## trigonal In2GaSbAs2 (P3m1), (11-20) surface, film thickness 6.5 Å
DFT-PBEsol results
electron affinity: 4.6 eV

## trigonal CaBe2As2 (P-3m1), (11-20) surface, film thickness 7.6 Å
optB86b-vdW results
electron affinity: 2.9 eV

## monoclinic Ge2SSe (P21/m), two-dimensional structure, 2 monolayers
WC results
electron affinity: 3.7 eV

## cotunnite-type SrH2 (Pnma), (0 0 1) surface, film thickness 18.0 Å
RPBE results
electron affinity: 1.2 eV